Calculated properties

formula & system & method & remark & result \\
\hline
solid-phase Ir(acac)3 (acac = acetylacetonate) & hypothetical P21/c molecular crystal with 4 formula units in the primitive cell, packing taken from the Cr analog & rev-vdW-DF2 & this method missed its lab check on differences between like compounds; probably too high, as the crystal has no thermal expansion or disorder & entropy of sublimation at 298 K and 1 bar 269 J/(mol K) \\
amorphous In-Ga-Zn oxide (In:Ga:Zn = 1:2:1) & Zn atom (bonded to 4 O at 1.92 to 2.17 Å), defect-free, quenched sample 3 & HSE06 on r2SCAN geometries & such values missed their lab check; a learned potential made the glass & ⁶⁷Zn NMR quadrupolar coupling parameter C_Q 28.6 MHz \\
H-passivated Si$_{0.5}$Ge$_{0.5}$(100)-2×1 surface with one H atom per dimer atom & band of the Ge-H stretch of GeH bonded to three Si (one mode per cell) at the reacting site after the step Si-H* + MoO2Cl2 → Si-MoO2Cl* + HCl, 1.2 nm² supercell & r2SCAN+rVV10 & one random arrangement of the alloy; the product may have lower forms & avg. bond length (stretching bonds) 1.536 Å; longitudinal Cartesian force constant between the bonded atoms 15.3 eV/Å² \\
low-density amorphous InGaZnO$_4$ (5.53 g/cm³) & O atom (bonded to 2 Ga and 1 Zn; 3.05 Å from the defect) at an O vacancy (charge 0; the missing O was bonded to 2 Ga and 3 Zn; nearest metals Zn at 1.7 Å, Ga at 1.7 Å, Ga at 2.3 Å, Zn at 2.4 Å and Zn at 2.5 Å) & r2SCAN meta-GGA & such values missed their lab check; a learned potential made the glass & oxygen-17 quadrupolar coupling C_Q 4.66 MHz; electric-field-gradient (EFG) asymmetry η 0.36 \\
amorphous Al$_2$O$_3$ surface with an OH density of 7.2 nm⁻² & Mo(CO)6 adsorbed on a full inhibitor layer of acetylacetone (enol) (bound by Hacac + OH* → C5H7O2* + H2O; 3.6 per nm²), less one molecule per cell,, 1.11 nm² surface unit cell & transition-state theory on r2SCAN+rVV10 & not checked against measurements; one patch of a glass that a learned potential made; the slab has a lower form; with estimated vibrations & Arrhenius E$_a$ for molecular desorption at 250 °C 0.39 eV; log10 of the prefactor of molecular desorption in s⁻¹ at 250 °C 16.4; log10 of the molecular desorption rate constant in s⁻¹ at 150 °C 11.8; log10 of the molecular desorption rate constant in s⁻¹ at 250 °C 12.7 \\
monoclinic HfO$_2$ & complex of F on the O site and N in an interstitial position (F$_{O}$–N$_{i}$), charge +1, spin 1/2, on the O site with 3 Hf at a mean 2.08 Å, about C1 symmetry, nucleus: O with 3 Hf at 2.04 to 2.14 Å, 2.5 Å from the atom with the most spin & r2SCAN on HSE06 geometries & this charge is never the stable one; in a test radical the isotropic part was over 25% off the all-electron value & isotropic hyperfine parameter a for ¹⁷O -17.8 MHz; uniaxial hyperfine constant b of the oxygen-17 nucleus (A∥ = a + 2b) -10.0 MHz \\
the reaction SiF(CH3)3* → Si(CH3)3* + F* on W(110) & - & rev-vdW-DF2 & not checked against measurements & reaction energy with each species adsorbed separately -0.49 eV \\
O-site Cl in amorphous Ga-Zn mixed oxide ([Ga]:[Zn] = 2:1) & relative to half a molecule each of Cl$_2$ and O$_2$, electron chemical potential at the CBM, O site with original nearest neighbours Ga at 1.85, 2.03 Å and Zn at 2.12, 2.15 Å & r2SCAN meta-GGA & a learned potential made the glass; not checked against measurements; one site in one model; in a larger cell the conduction band may take its electrons & charged-state formation energy (q = -1) 2.89 eV \\